When Ni substituting for Si at the (114)[1-10] symmetric tilt grain boundary in C11b WSi2 (substituting for Si 0.7 Å from the boundary plane, one solute atom per 0.82 nm²) is calculated with DFT (r2SCAN) (remark: not checked against measurements), the E_seg relative to a substitutional site in bulk WSi2 (negative if bound) is -1.21 eV.